DFT results

Br2Mg3O6Te2 (C2/m) by r²SCAN+rVV10 -> per-atom electron population of the occupied O(2p) states 5.2, mean energy of the filled oxygen 2p states measured from the valence band edge -2.50 eV
Fe2Sn3Ti3 (P-62m) by r²SCAN -> per-atom electron population of the occupied Ti(3d) states 3.0, centre of gravity of the occupied Ti 3d states with respect to the Fermi energy -1.73 eV, per-atom electron population of the occupied Fe(3d) states 6.9, centre of gravity of the occupied Fe 3d states with respect to the Fermi energy -1.96 eV, per-atom electron population of the occupied Sn(5s) states 1.4, centre of gravity of the occupied Sn 5s states with respect to the Fermi energy -8.13 eV
In3Ni12V (P4/mmm) by r²SCAN -> per-atom electron population of the occupied V(3d) states 3.9, centre of gravity of the occupied V 3d states with respect to the Fermi energy -2.73 eV, per-atom electron population of the occupied Ni(3d) states 8.9, centre of gravity of the occupied Ni 3d states with respect to the Fermi energy -1.84 eV, per-atom electron population of the occupied In(5s) states 1.3, centre of gravity of the occupied In 5s states with respect to the Fermi energy -6.70 eV
GeRh2Y (P63/mmc) by r²SCAN -> per-atom electron population of the occupied Ge(4p) states 2.8, centre of gravity of the occupied Ge 4p states with respect to the Fermi energy -3.96 eV
Ti3FeRh2 (Cmmm) by r²SCAN -> per-atom electron population of the occupied Ti(3d) states 2.8, centre of gravity of the occupied Ti 3d states with respect to the Fermi energy -2.58 eV, per-atom electron population of the occupied Fe(3d) states 6.9, centre of gravity of the occupied Fe 3d states with respect to the Fermi energy -2.18 eV, per-atom electron population of the occupied Rh(4d) states 8.3, centre of gravity of the occupied Rh 4d states with respect to the Fermi energy -3.70 eV
Ga3La2Rh4Y (P-4m2) by r²SCAN -> per-atom electron population of the occupied Rh(4d) states 8.4, centre of gravity of the occupied Rh 4d states with respect to the Fermi energy -2.45 eV, per-atom electron population of the occupied Ga(4s) states 1.2, centre of gravity of the occupied Ga 4s states with respect to the Fermi energy -6.83 eV, per-atom electron population of the occupied Ga(4p) states 2.1, centre of gravity of the occupied Ga 4p states with respect to the Fermi energy -2.66 eV
SrZn2In5 (Immm) by r²SCAN -> per-atom electron population of the occupied Zn(3d) states 10, centre of gravity of the occupied Zn 3d states with respect to the Fermi energy -8.02 eV, per-atom electron population of the occupied In(5s) states 1.3, centre of gravity of the occupied In 5s states with respect to the Fermi energy -5.51 eV, per-atom electron population of the occupied In(5p) states 2.4, centre of gravity of the occupied In 5p states with respect to the Fermi energy -3.47 eV
LaAsO3 (P21/m) by r²SCAN -> per-atom electron population of the occupied As(4p) states 1.7, mean energy of the filled arsenic 4p states measured from the valence band edge -4.16 eV, per-atom electron population of the occupied O(2p) states 4.9, mean energy of the filled oxygen 2p states measured from the valence band edge -3.03 eV
Ga7Pd5Y (Imm2) by r²SCAN -> per-atom electron population of the occupied Ga(4p) states 2.1, centre of gravity of the occupied Ga 4p states with respect to the Fermi energy -3.71 eV
AgBr5Cs2Rb (Cmc21) by r²SCAN+rVV10 -> per-atom electron population of the occupied Cs(5p) states 6.0, centre of gravity of the occupied Cs 5p states with respect to the Fermi energy -7.04 eV, per-atom electron population of the occupied Rb(4p) states 6.0, centre of gravity of the occupied Rb 4p states with respect to the Fermi energy -9.78 eV, per-atom electron population of the occupied Ag(4d) states 9.6, centre of gravity of the occupied Ag 4d states with respect to the Fermi energy -3.53 eV
Au3Ba4 (R-3m) by r²SCAN -> per-atom electron population of the occupied Ba(5p) states 6.0, centre of gravity of the occupied Ba 5p states with respect to the Fermi energy -14.48 eV, per-atom electron population of the occupied Au(5d) states 9.8, centre of gravity of the occupied Au 5d states with respect to the Fermi energy -4.63 eV
Pd2Si (Pnma) by r²SCAN -> per-atom electron population of the occupied Pd(4d) states 9.3, centre of gravity of the occupied Pd 4d states with respect to the Fermi energy -3.97 eV, per-atom electron population of the occupied Si(3p) states 2.7, centre of gravity of the occupied Si 3p states with respect to the Fermi energy -4.69 eV
BSe2Th3 (C2/m) by r²SCAN+rVV10 -> per-atom electron population of the occupied Se(4p) states 4.3, centre of gravity of the occupied Se 4p states with respect to the Fermi energy -4.63 eV
La4Ge2Bi (I-42d) by r²SCAN -> per-atom electron population of the occupied La(5d) states 2.0, centre of gravity of the occupied La 5d states with respect to the Fermi energy -1.99 eV, per-atom electron population of the occupied La(4f) states 0.1, centre of gravity of the occupied La 4f states with respect to the Fermi energy -1.42 eV, per-atom electron population of the occupied Ge(4s) states 1.4, centre of gravity of the occupied Ge 4s states with respect to the Fermi energy -7.80 eV
MnNi2Te6 (C2/m) by r²SCAN+rVV10 -> per-atom electron population of the occupied Ni(3d) states 8.8, centre of gravity of the occupied Ni 3d states with respect to the Fermi energy -2.69 eV, per-atom electron population of the occupied Mn(3d) states 5.5, centre of gravity of the occupied Mn 3d states with respect to the Fermi energy -3.42 eV, per-atom electron population of the occupied Te(5s) states 1.9, centre of gravity of the occupied Te 5s states with respect to the Fermi energy -11.60 eV
NaO6Pb2Rh (R3) by r²SCAN -> per-atom electron population of the occupied Pb(6s) states 1.2, centre of gravity of the occupied Pb 6s states with respect to the Fermi energy -7.24 eV, per-atom electron population of the occupied Pb(6p) states 0.9, centre of gravity of the occupied Pb 6p states with respect to the Fermi energy -4.30 eV, per-atom electron population of the occupied Rh(4d) states 7.0, centre of gravity of the occupied Rh 4d states with respect to the Fermi energy -2.65 eV